initially clean Cu(111) with 9.1 H atoms added per nm², recoil ejection of Cu from the surface, single MD trajectory, 5.27 eV outward normal recoil of Cu (9 Cu-Cu, 2 Cu-H surface bonds, depth 0.93 Å below the top atom), cell area 0.66 nm², 0 K
functional: r²SCAN molecular dynamics
magnetic moment within the Cu's atomic spheres (at 13.99 fs): 0.00 μB
magnetic moment within the Cu's atomic spheres (at 27.19 fs): 0.00 μB
magnetic moment within the Cu's atomic spheres (at 40.39 fs): 0.00 μB
magnetic moment within the Cu's atomic spheres (at 55.79 fs): 0.00 μB
magnetic moment within the Cu's atomic spheres (at 73.39 fs): 0.00 μB
magnetic moment within the Cu's atomic spheres (at 97.59 fs): 0.00 μB